Simulation summary

| Formula | Space group | Functional | Result |
|---|---|---|---|
| Ba2GdPaO6 | C2/m, monoclinic | r2SCAN | Gd magnetic moment 6.85 μ_B |
| Zr4Co3Rh | R-3m, rhombohedral | r2SCAN | 4d-projected local density of states at the Fermi level per eV per zirconium atom 0.75; 3d-projected local density of states at the Fermi level per eV per cobalt atom 0.24; 4d-projected local density of states at the Fermi level per eV per rhodium atom 0.19 |
| Sr5Si7 | P-62m, hexagonal | r2SCAN | interband imaginary permittivity ε″ at 3 eV 17; interband imaginary permittivity ε″ at 5 eV 7.4 |
| H4N2SO2 | Fdd2, orthorhombic | r2SCAN+rVV10 shifted to the HSE06 gap | long-wavelength index of refraction 1.60; high-frequency relative permittivity 2.57; real refractive index (589 nm) 1.61; birefringence Δn at long wavelengths 0.072; optical anisotropy Δn (589 nm) 0.075; constringence 73 |